compound & symmetry & case & functional & result \\
\hline
Cu$_4$Pd$_3$Sn$_3$ & P3m1, trigonal & - & r2SCAN & R(589 nm) 73.10 %; refractive index at 589 nm 1.570; extinction coefficient at 589 nm 4.092; refractive index at 193 nm 0.874; extinction coefficient at 193 nm 1.678 \\
SrTa$_2$O$_6$ & P4/mmm, tetragonal & - & r2SCANh & strong optical absorption onset E$_{onset}$ at 10 μm⁻¹ 4.694 eV; R(589 nm) 13.22 %; refractive index at 589 nm 2.143; extinction coefficient at 589 nm 0.000; refractive index at 193 nm 2.291; extinction coefficient at 193 nm 1.115 \\
Pb4SSe2Te & C2/m & - & GFN1-xTB (tight binding) & cell volume per atom 26.0 Å³/atom \\
VMo$_2$S$_4$ & C2/m, monoclinic & - & PET-OMat-S (machine-learned potential) & enthalpy of formation -0.79 eV atom⁻¹ \\
AcMnTeO$_6$ & P-31c, trigonal & - & BEEF-vdW & cell volume per atom 14.6 Å³/atom \\
Mg$_3$ZnS$_2$Se$_2$ & P3m1, trigonal & - & r2SCAN & calculated bandgap 2.67 eV \\
RbPbRhF$_6$ & F-43m, cubic & external pressure of 2 GPa & HSEsol & calculated min. direct gap 4.032 eV \\
CsSe$_3$ & P-1, triclinic & uniaxial strain ε = +1.6% along [001] & PBEsol & average electron effective mass 0.84 m₀ \\
TiVN$_2$ & R-3m, rhombohedral & +2.4% strain along [11-20], no Poisson relaxation & PET-OMAD-S (machine-learned potential) & strain-induced change in total energy 7.006 meV per atom; uniaxial stress σ (positive in tension) 10.48 GPa \\
Na$_2$PbZn$_2$S$_4$ & C2/m, monoclinic & - & PBEsol & enthalpy of formation -0.79 eV atom⁻¹ \\
MnFe$_5$CoNi & Immm, orthorhombic & (001)-plane biaxial strain: +1.5% & r2SCAN & net magnetic moment μ 2.39 Bohr magnetons per atom \\
V$_2$Ta$_3$Nb$_2$C$_7$ & R3m, rhombohedral & uniaxial strain ε = +0.8% along [0001] & r2SCAN & cell volume per atom 10.6 Å³/atom \\